r²SCAN+U run on CoCr(BO3)2 (R-3), temperature: 300 (remark: without scattering by spins) finished: lattice thermal conductivity in its best direction at 300 K by the Boltzmann equation in r2SCAN+U = 48.88 W/(m K), mean lattice thermal conductivity with one isotope of each element at 300 K by the Boltzmann equation in r2SCAN+U = 47.51 W/(m K), lattice thermal conductivity along a at 300 K by the Boltzmann equation in r2SCAN+U = 48.88 W/(m K), lattice thermal conductivity along b at 300 K by the Boltzmann equation in r2SCAN+U = 48.88 W/(m K), lattice thermal conductivity along c at 300 K by the Boltzmann equation in r2SCAN+U = 42.80 W/(m K)
r²SCAN+U run on NaFePdO4 (P2/m), temperature: 300 (remark: without scattering by spins) finished: lattice thermal conductivity in its best direction at 300 K by the Boltzmann equation in r2SCAN+U = 19.92 W/(m K), mean lattice thermal conductivity with one isotope of each element at 300 K by the Boltzmann equation in r2SCAN+U = 11.54 W/(m K), lattice thermal conductivity along a at 300 K by the Boltzmann equation in r2SCAN+U = 11.74 W/(m K), lattice thermal conductivity along b at 300 K by the Boltzmann equation in r2SCAN+U = 19.92 W/(m K), lattice thermal conductivity along c at 300 K by the Boltzmann equation in r2SCAN+U = 3.34 W/(m K)
r²SCAN+U run on NaCuO2 (sodium cuprate(III)) (Cmcm), temperature: 300 finished: lattice thermal conductivity in its best direction at 300 K by the Boltzmann equation in r2SCAN+U = 30.64 W/(m K), mean lattice thermal conductivity with one isotope of each element at 300 K by the Boltzmann equation in r2SCAN+U = 13.15 W/(m K), share of the heat-carrying phonons' scattering that is by four-phonon collisions at 300 K by the Boltzmann equation in r2SCAN+U = 12.0 %, free path beyond which half of the heat is carried at 300 K by the Boltzmann equation in r2SCAN+U = 15.8 nm, lattice thermal conductivity along a at 300 K by the Boltzmann equation in r2SCAN+U = 30.64 W/(m K), lattice thermal conductivity along b at 300 K by the Boltzmann equation in r2SCAN+U = 4.34 W/(m K)
r²SCAN+U run on CuPdO2 (P42/mmc), temperature: 300 (remark: without scattering by spins) finished: lattice thermal conductivity in its best direction at 300 K by the Boltzmann equation in r2SCAN+U = 53.44 W/(m K), mean lattice thermal conductivity with one isotope of each element at 300 K by the Boltzmann equation in r2SCAN+U = 55.51 W/(m K), lattice thermal conductivity along a at 300 K by the Boltzmann equation in r2SCAN+U = 51.99 W/(m K), lattice thermal conductivity along b at 300 K by the Boltzmann equation in r2SCAN+U = 51.99 W/(m K), lattice thermal conductivity along c at 300 K by the Boltzmann equation in r2SCAN+U = 53.44 W/(m K)